Crystal  Symmetry  Theory  Result
rhombohedral SnNi2La  R-3m, no. 166  r²SCAN  resistivity times mean free path, ρλ (along c) 20.45 10⁻¹⁶ Ω m²
orthorhombic Zn4SrBa  Imm2, no. 44  GGA-PBEsol  formation energy -0.2 eV/atom